Calculated properties

[GaI(H2O)5]²⁺(aq), singlet state, octahedral geometry
functional: B3LYP-D4/C-PCM with no outer waters
length of the Ga–I bond: 2.617 Å
shortest Ga–O(aqua) bond length: 2.029 Å
longest Ga–O(aqua) distance: 2.047 Å